Computed values

At the PET-OMat-S (machine-learned potential) level, Ca2PtPd in Fm-3m shows a lowest optical phonon at the zone centre (negative if imaginary) of 62.23 cm⁻¹.